Q: What does LAK on r²SCAN geometries give for a Ga atom (bonded to 4 O; 2.88 Å from the defect) at interstitial H (charge -1; as a hydroxyl; nearest metals Ga at 2.4 Å, Ga at 2.5 Å, Ga at 2.7 Å, In at 2.8 Å and Ga at 2.9 Å) in InGaZnO$_{4}$ in the amorphous state (remark: such values missed their lab check; a learned potential made the glass; it may ionize in a larger cell; metals trap two of the electrons, and in HSE06 such forms are almost never as stable as charge +1; the sign means little, as η is near 1)?
A: The quadrupole coupling C_Q of ⁷¹Ga is 18.7 MHz.

Q: What does scalar-relativistic r²SCAN give for an isolated neutral K–Se atom pair (putative electronic ground state)?
A: The highest occupied orbital energy (1.8 Å apart) is -3.45 eV, the highest occupied orbital energy (2 Å apart) is -4.40 eV, the highest occupied orbital energy (2.2 Å apart) is -4.48 eV and the highest occupied orbital energy (2.4 Å apart) is -4.23 eV.

Q: What does HSE06 give for Cu substituting for Si (CuSi) in zinc-blende SiGe [F-43m] (an ordered alloy, charge 0, spin 1/2, about Cs symmetry, nucleus: Si with 4 Ge at 2.40 to 2.41 Å, 5.99 Å from the atom with the most spin) (remark: not the lowest state that a search found; not HSE06's ground state; probably depends on the cell's size; a mean over unlike nuclei or directions; sensitive to the k-mesh; rough, as it's sensitive to the k-mesh; the isotropic part lacks core polarization)?
A: The isotropic ²⁹Si hyperfine coupling a is -21.2 MHz and the axial ²⁹Si hyperfine coupling b (A∥ = a + 2b) is -5.74 MHz.

Task: estimate the r²SCAN on HSE06 geometries result for As substituting for Al (AsAl) in α-alumina [R-3c] (charge -1, spin 1/2, about C3 symmetry, nucleus: O with 3 Al at 1.79 to 1.89 Å, 2.59 Å from the atom with the most spin, mean of 3 alike) (remark: in a test radical the isotropic part was over 25% off the all-electron value).
Answer: isotropic ¹⁷O hyperfine coupling a -31.6 MHz and axial ¹⁷O hyperfine coupling b (A∥ = a + 2b) -6.23 MHz